{"compound": "C10H24N2NiO6", "space_group": "C2, monoclinic", "method": "r2SCAN+rVV10", "net spin moment [Bohr magnetons per atom]": 0.05}
{"compound": "Cs3Bi2NpS6", "space_group": "C2/m, monoclinic", "method": "r2SCAN+rVV10", "net spin moment [Bohr magnetons per atom]": 0.00}
{"compound": "YMgFe2O6", "space_group": "P1", "method": "r2SCAN+U", "net spin moment [Bohr magnetons per atom]": 0.00}
{"compound": "Na4NiIn3O8", "space_group": "R-3m, rhombohedral", "method": "r2SCAN+U", "net spin moment [Bohr magnetons per atom]": 0.06}
{"compound": "MnNi4Al", "space_group": "C2/m, monoclinic", "method": "r2SCAN", "net spin moment [Bohr magnetons per atom]": 0.00}
{"compound": "Cs2Cu3F8", "space_group": "C2/m, monoclinic", "method": "r2SCAN", "net spin moment [Bohr magnetons per atom]": 0.00}
{"compound": "Rb2Ag2VTe4", "space_group": "C222, orthorhombic", "method": "r2SCAN+rVV10", "net spin moment [Bohr magnetons per atom]": 0.11}
{"compound": "LaZrCo10", "space_group": "Pmmm, orthorhombic", "method": "r2SCAN", "net spin moment [Bohr magnetons per atom]": 1.24}
{"compound": "Cs2LiRuBr6", "space_group": "P-3m1, trigonal", "method": "r2SCAN+rVV10", "net spin moment [Bohr magnetons per atom]": 0.00}
{"compound": "Mn4P6ON12", "space_group": "I-43m, cubic", "method": "r2SCAN", "net spin moment [Bohr magnetons per atom]": 0.00}
{"compound": "Sc2TaCo9", "space_group": "R-3m, rhombohedral", "method": "r2SCAN", "net spin moment [Bohr magnetons per atom]": 0.98}
{"compound": "Co2Ni5Pd2", "space_group": "C2/m, monoclinic", "method": "r2SCAN", "net spin moment [Bohr magnetons per atom]": 0.92}
{"compound": "Cs2SrCoF6", "space_group": "Fm-3m, cubic", "method": "r2SCAN+U", "net spin moment [Bohr magnetons per atom]": 0.30}
{"compound": "Na2BaMnI6", "space_group": "R3, rhombohedral", "method": "r2SCAN+U+rVV10", "net spin moment [Bohr magnetons per atom]": 0.00}
{"compound": "K2TaTe3O12", "space_group": "R-3m, rhombohedral", "method": "r2SCAN", "net spin moment [Bohr magnetons per atom]": 0.00}
{"compound": "V2Fe2Co", "space_group": "Cmcm", "method": "r2SCAN", "net spin moment [Bohr magnetons per atom]": 0.88}
{"compound": "CoRuSe2", "space_group": "P-4m2, tetragonal", "method": "r2SCAN+rVV10", "net spin moment [Bohr magnetons per atom]": 0.00}
{"compound": "Ni12ZnGe3", "space_group": "P4/mmm, tetragonal", "method": "r2SCAN", "net spin moment [Bohr magnetons per atom]": 0.16}
{"compound": "Sr2RuRhSi2", "space_group": "P-4m2", "method": "r2SCAN", "net spin moment [Bohr magnetons per atom]": 0.10}
{"compound": "HgMnPoO6", "space_group": "P312, trigonal", "method": "r2SCAN", "net spin moment [Bohr magnetons per atom]": 0.00}
{"compound": "Ba4Ru3TaO12", "space_group": "R-3m, rhombohedral", "method": "r2SCAN", "net spin moment [Bohr magnetons per atom]": 0.00}
{"compound": "RbGdTe4", "space_group": "P4/nbm, tetragonal", "method": "r2SCAN+rVV10", "net spin moment [Bohr magnetons per atom]": 0.00}
{"compound": "Ba2PuHfO6", "space_group": "R-3, rhombohedral", "method": "r2SCAN+U", "net spin moment [Bohr magnetons per atom]": 0.40}
{"compound": "Cr4WF12", "space_group": "I4/mmm, tetragonal", "method": "r2SCAN+U", "net spin moment [Bohr magnetons per atom]": 1.06}
{"compound": "Ti3Co2Zn3", "space_group": "P-62m, hexagonal", "method": "r2SCAN", "net spin moment [Bohr magnetons per atom]": 0.00}
{"compound": "TlBe2PuF8", "space_group": "P-1, triclinic", "method": "r2SCAN+U", "net spin moment [Bohr magnetons per atom]": 0.42}
{"compound": "Y2Ni3", "space_group": "Immm, orthorhombic", "method": "r2SCAN", "net spin moment [Bohr magnetons per atom]": 0.04}
{"compound": "Rb4Ce3UTe8", "space_group": "R-3m, rhombohedral", "method": "r2SCAN+rVV10", "net spin moment [Bohr magnetons per atom]": 0.38}
{"compound": "Ba2AlTiTe5", "space_group": "Cmc2_1, orthorhombic", "method": "r2SCAN+rVV10", "net spin moment [Bohr magnetons per atom]": 0.11}
{"compound": "Ba2YZrO6", "space_group": "Fm-3m", "method": "r2SCAN", "net spin moment [Bohr magnetons per atom]": 0.10}
{"compound": "alpha-manganese(II) telluride", "method": "r2SCAN+rVV10", "net spin moment [Bohr magnetons per atom]": 0.00}
{"compound": "Ni2P3O10", "space_group": "P2_1/m, monoclinic", "method": "r2SCAN+U", "net spin moment [Bohr magnetons per atom]": 0.00}